Simulation summary

- bixbyite diindium trioxide (#206), (Al_In–Mo_In) defect complex, charge +3, on the In site with 6 O at 2.18 Å and the In site with 6 O at 2.13 to 2.23 Å, atom: Mo with 6 O at 1.82 to 2.18 Å, part of the defect: r2SCAN ΔSCF (remark: such values missed their lab check, which had only other elements; less sure, as charge may have moved towards the hole) Mo 3d binding energy minus that of molybdenum substituting for indium in charge state +3 -0.08 eV, final-state contribution to the Mo 3d core-level shift relative to Mo on the In site in charge state +3 0.03 eV
- 2H-MoS2 (P63/mmc), N on S's site next to Ta on Mo's site, 2H polytype, at the measured lattice, charge 0, atom: Mo with 1 N at 2.00 Å and 5 S at 2.40 to 2.43 Å, 2.0 Å from the defect: HSE06 ΔSCF on r2SCAN geometries (remark: such values missed their lab check, which had only other elements) Mo 3d binding energy shift with respect to the pristine bulk -0.06 eV
- HfO₂ (amorphous) on MoS₂ (monolayer), Mo atom (bonded to 5 S at 2.37 to 2.40 Å; 2.3 Å from the defect's centre; 3.0 Å into the monolayer MoS2 from the other interface) at an S vacancy (charge -2; spin moment 2 μB; 1.5 Å into the monolayer MoS2 from the interface) in a stack: PBEsol ΔSCF on HSE06+D3(BJ) geometries (remark: atoms' shifts narrowly missed their lab check; one small model of the interface; the mean of any spin-split line) Mo 3d core-level binding energy shift, referenced to the mean line inside monolayer MoS₂ without the defect -1.30 eV